crystal  symmetry  system  method  remark  result  experimental value
SrCu$_4$Al$_2$  I4/mcm  (310) surface  r2SCAN meta-GGA  on (310), C next to Sr, H to Al and Sr  activation barrier E$_a$ for CH$_4$(ads) dissociation calculated with the r2SCAN functional 1.05 eV; kinetic barrier to dissociative adsorption of CH$_4$ gas with the r2SCAN meta-GGA 0.867 eV; r2SCAN saddle-point energy for CH$_4$ dissociation 0.87 eV  -
Ca3AlN3  P21/c  -  r2SCAN meta-GGA  -  bulk modulus K 103 GPa  -
HfZrC  Imma  slab: large  r2SCAN meta-GGA  -  ΔE$_{ads}$(CO) at the r²SCAN level -4.483 eV  -
Cu$_2$CdSiSe$_4$  I-42m  (001) surface  r2SCAN meta-GGA  -  r²SCAN adsorption energy E$_{ads}$ of molecularly adsorbed CH$_4$ -0.07 eV  -
La$_4$Bi$_2$O$_9$  P1  -  r2SCAN meta-GGA  -  bulk modulus K 57 GPa  -
Rh$_2$Ge  Pnma  temperature: 300  r2SCAN meta-GGA  without scattering by electrons; metallic, and in good metals electrons carry most of the heat; the lattice part leaves out scattering by electrons, so may be too high  largest principal value of the r2SCAN BTE lattice thermal conductivity tensor at 300 K 4.34 W/m-K; mean κ$_{lat}$ at 300 K with no phonon–isotope scattering (r2SCAN phonon BTE) 3.87 W/m-K; lattice thermal conductivity along the a axis at 300 K from the Boltzmann transport equation with r2SCAN 3.59 W/m-K; lattice contribution to the thermal conductivity along b at 300 K (Boltzmann transport, r2SCAN meta-GGA) 4.34 W/m-K; lattice thermal conductivity along [001] at 300 K obtained by solving the BTE with r2SCAN force constants 3.64 W/m-K  -
chalcopyrite-type ZnGeP$_2$  -  -  r2SCAN meta-GGA  -  electronic contribution to the dielectric constant from r2SCAN 10.57  electronic permittivity 10.07 (chalcopyrite)
Y$_3$C  Immm  -  r2SCAN+D4  -  magnetization M 0.0 μB/atom  -
CeHf$_2$N$_4$  Pnma  -  r2SCAN+rVV10  -  elastic shear modulus 111 GPa; modulus of elasticity 281 GPa  -
ScHf$_3$Zr$_2$  P-62m  -  r2SCAN meta-GGA  -  mass per unit volume 9.21 g/cm³; decomposition energy (negative if stable) 13 meV per atom; cohesive energy per atom 5.75 eV atom⁻¹; density of states at the Fermi level 0.61 per eV per atom  -
Ta$_3$AlC$_2$  P6$_3$/mmc  Cl$_\text{i}$  r2SCAN meta-GGA  -  binding energy of a single interstitial Cl atom -2.36 eV; V(host + one Cl atom) − V(host) 14.8 Å^3; net spin moment change of the simulation cell after inserting one chlorine atom 0.00 Bohr magnetons  -
BaNiO2  Cmcm  -  r2SCAN+U  -  E$_f$ -2.0 eV atom⁻¹  -
LaV$_3$O$_9$  P2$_1$/m  -  HSE06 hybrid DFT  -  electron complexity factor (HSE06) 1.9; effective mass m* of electrons along the axis of smallest mass from the HSE06 hybrid functional 1.13 m_0; maximum eigenvalue of the electron effective mass tensor at the HSE06 level 21.45 m_0; HSE06 minimum direct CB1–CB2 splitting near the CBM 0.04 eV; assured n-type complexity factor calculated with the HSE06 hybrid functional 1.7; assured conduction-band density of states effective mass at the HSE06 level 3.38 m_0  -
Sr6La2Al5Ta3O24  R-3m  -  HSE06 hybrid DFT  -  computed electronic band gap 5.0 eV  -
cubic Cs3AlF6  Fm-3m  -  HSE06 hybrid DFT  -  computed electronic band gap 8.8 eV  -
Li$_2$B  Cmcm  -  r2SCAN meta-GGA  -  magnetization M 0.0 μB/atom  -
Bi$_3$Sb  R-3m  (10-11) surface  r2SCAN+rVV10  perhaps lowered by a distortion  surface energy σ 0.4 J/m^2  -
Sn9(SCN)7NSF8  Cm  no spin  HSE06+D3  -  computed minimum vertical gap between the valence and conduction bands 3.11 eV; mass per unit volume 3.51 g/cm³  -
Sm$_2$(SeO$_3$)$_3$  P-1  -  r2SCAN+D4  -  elastic shear modulus 28 GPa; modulus of elasticity 70 GPa  -
Hf$_2$N  P4$_2$/mnm  (110) surface  DFT (PBEsol)  -  surface energy σ 2.5 J/m^2  -
FeB-type ZrGe  -  -  r2SCAN meta-GGA  -  elastic shear modulus 75 GPa; modulus of elasticity 190 GPa  -
VPt$_8$  I4/mmm  -  r2SCAN+rVV10  -  bulk modulus K 284 GPa  -
Cd5TeSe4  P3m1  interstitial Si  r2SCAN+rVV10  may include the filling of a band, with the framework broken  binding energy of a single interstitial Si atom -2.86 eV  -
Ti2Nb2C3N  R-3m  -  r2SCAN meta-GGA  -  E$_f$ -1.1 eV atom⁻¹  -